baddeleyite-type HfO₂, niobium–hydrogen defect pair (Nb_Hf–Hᵢ), charge +1, spin 1/2, about C1 symmetry, nucleus: Hf with 7 O at 2.04 to 2.24 Å, 3.41 Å from the atom with the most spin; HSE06 (remark: hardly checked against measurements for such a metal; the isotropic part lacks core polarization); principal ¹⁷⁷Hf hyperfine value (smallest in size) 7.75 MHz; principal ¹⁷⁷Hf hyperfine value (middle in size) 8.12 MHz; principal ¹⁷⁷Hf hyperfine value (largest in size) 8.70 MHz